FeCoNi2B4 (Pmm2), ordering with Pmm2 symmetry, 40% of pairs unlike / MACE-MPA-0 (machine-learned potential) / relative energy taking the Pmm2 atomic ordering with 60% unlike-species pairs as zero: -9.554 meV per atom